- RbNa₅As₂ (space group P3m1, #156): r²SCAN+rVV10 formation energy -0.50 eV per atom
- FeSc₃O₆ (space group Amm2, #38): r²SCAN ρ 4.35 g/cm^3, crystal binding energy relative to isolated atoms 6.61 eV per atom
- Gd₄BiO₄Br (space group P4₂/mmc, #131): r²SCAN+rVV10 formation energy -3.08 eV per atom
- BaSb₂O₆ (space group P3̄1m, #162), start: r²SCAN: GW (G0W0 from r²SCAN) theoretical electronic band gap 5.60 eV
- MnBe₅ (space group P3̄m1, #164): r²SCAN largest atomic magnetic moment 2.41 Bohr magnetons, Js 0.00 T, abs(P(EF)) 0.0 %, magnetic energy difference ΔE = E_other − EFM (lowest-energy other order) -44 meV per magnetic atom
- K2Mg2BiSb (space group P4/nmm): rev-vdW-DF2 average volume per atom 32.4 Å³ per atom
- Ca2Hf2Si2C (space group I4/mmm): r²SCAN total magnetic moment per atom 0.00 Bohr magnetons per atom
- Bi₃Ga₃Cr₂O₁₂ (space group Ia3̄d, #230): r²SCAN+U average volume per atom 12.3 Å³ per atom